Calculated properties

grattarolaite (Fe3O3(PO4)) (R3m, no. 160)
functional: r2SCAN+U and HSE06
static dielectric constant: 10.9

BaSeS2 (P-421m, no. 113), positive charge carriers (holes)
functional: HSE06 with spin–orbit coupling
Seebeck coefficient at 300 K (doping 1e+18 per cm³): 593 μV/K
Seebeck coefficient at 300 K (doping 1e+19 per cm³): 396 μV/K
Seebeck coefficient at 300 K (doping 1e+20 per cm³): 211 μV/K
Seebeck coefficient at 300 K (doping 1e+21 per cm³): 87 μV/K

6H-zinc selenide
functional: r²SCAN
rms displacement at 298 K (Zn, c): 0.112 Å
rms displacement at 298 K (Zn, perpendicular to c): 0.112 Å
rms displacement at 298 K (Se, c): 0.096 Å
rms displacement at 298 K (Se, perpendicular to c): 0.096 Å

Cu2MgGeSe4 (I-42m, no. 121), negative charge carriers (e⁻)
functional: HSE06 with spin–orbit coupling
Seebeck coefficient at 900 K (doping 1e+18 per cm³): -436 μV/K
Seebeck coefficient at 900 K (doping 1e+19 per cm³): -254 μV/K
Seebeck coefficient at 900 K (doping 1e+20 per cm³): -144 μV/K

DyCuW2O8 (P-1, no. 2)
functional: r²SCAN
remark: without LO-TO splitting
highest zone-center phonon: 914 cm-1

M′-samarium tantalate
functional: r²SCAN
mean longitudinal polar phonon: 70 meV

YScO2Te (P21/m, no. 11)
functional: r²SCAN
highest phonon frequency: 610 cm-1
highest longitudinal phonon frequency at gamma: 603 cm-1
mean phonon frequency: 276 cm-1
Debye temperature of the mean phonon frequency: 530 K
widest phonon gap: 0 cm-1
zero point energy: 51.3 meV/atom

Sr2AlWO6 (I4/mmm, no. 139)
functional: r2SCAN+U
nearest neighbours (W–O): 1.90 Å
nearest neighbours (Al–O): 1.91 Å
nearest neighbours (Sr–O): 2.73 Å

Ga2(SeO4)3 (R-3)
functional: r²SCAN
thermal expansion at 300 K (a): 9.9 ppm/K
thermal expansion at 300 K (b): 9.9 ppm/K
thermal expansion at 300 K (c): 2.1 ppm/K

BaNbO3 (P63/mmc, no. 194)
functional: HSE06 with spin–orbit coupling
undoped Seebeck coefficient (600 K): 188 μV/K
undoped Seebeck coefficient (900 K): 119 μV/K

CaMg5Se6 (C2/m, no. 12), negative charge carriers (e⁻)
functional: HSE06 with spin–orbit coupling
Seebeck coefficient at 900 K (doping 1e+18 per cm³): -593 μV/K
Seebeck coefficient at 900 K (doping 1e+19 per cm³): -396 μV/K
Seebeck coefficient at 900 K (doping 1e+20 per cm³): -210 μV/K
Seebeck coefficient at 900 K (doping 1e+21 per cm³): -73 μV/K

Sr5As2P6 (C2/m, no. 12), positive charge carriers (holes)
functional: r2SCAN with spin–orbit coupling
remark: The undoped crystal's own electrons and holes change the coefficient by 10 μV/K or more up to 10¹⁸ per cm³ at 900 K, and the second set's often at heavier doping and lower temperature too. Those values hang on the gap, and on giving electrons and holes the same relaxation time. r2SCAN usually makes a gap too narrow. HSE06 gives these bands a gap of 1.70 eV
Seebeck coefficient at 300 K (doping 1e+18 per cm³): 541 μV/K
Seebeck coefficient at 300 K (doping 1e+19 per cm³): 344 μV/K
Seebeck coefficient at 300 K (doping 1e+20 per cm³): 162 μV/K
Seebeck coefficient at 300 K (doping 1e+21 per cm³): 56 μV/K

Zn2SnSe4 (I-4, no. 82), calculated at 600 K
functional: r2SCAN+rVV10
lattice thermal conductivity: 2.9 W/(m K)
isotopically pure lattice thermal conductivity: 3.0 W/(m K)
lattice thermal conductivity in 100 nm grains: 2.0 W/(m K)
lattice thermal diffusivity: 1.8 mm²/s
isochoric heat capacity: 1.63 MJ/(m³ K)
heat capacity weighted anharmonic linewidth percent of frequency: 2.5

CrAu4 (I4/m, no. 87)
functional: GGA-PBEsol
plasma energy (carriers by spin, each): 3.0 eV
states at Fermi level (carriers by spin, each): 0.14 per eV per atom
electron phonon coupling lambda (carriers by spin, each): 0.12
transport electron phonon coupling (carriers by spin, each): 0.12

Ge3Te2Se (P3m1), at 600 K
functional: r2SCAN+rVV10
cubic forces at classical thermal displacements percent of harmonic: 30
four phonon percent of heat carrying phonons scattering: 19
tunnelling percent of conductivity: 23

Sr2Cu2ZrS5 (C2/m, no. 12)
functional: r²SCAN
vibrational free energy (50 K): 33 meV/atom
vibrational free energy (100 K): 29 meV/atom
vibrational free energy (200 K): 10 meV/atom
vibrational free energy (298 K): -19 meV/atom
vibrational free energy (600 K): -152 meV/atom
vibrational free energy (1000 K): -387 meV/atom